Simulation summary

compound & symmetry & method & SCPH phonon free energy at 300 K using a machine-learned potential corrected to r2SCAN [meV/atom] & SCPH atomic volume at 300 K using an r2SCAN-corrected potential [A^3/atom] & degree of anharmonicity at 300 K (SCPH, machine-learned potential corrected to r2SCAN) \\
\hline
Ca3In2O6 & Pmc21 & self-consistent phonons (a learned potential corrected by r2SCAN, on DFT's structure as the potential relaxed it when warm) & 27.5 & 13.41 & 0.226 \\